DFT results

| Formula | Space group | Functional | Density [g/cm³] | Energy above competing phases [meV/atom] | Cohesive energy [eV/atom] |
|---|---|---|---|---|---|
| Ge1 O3 Zn2 | #15 | r2SCAN meta-GGA | 5.04 | 165 | 3.96 |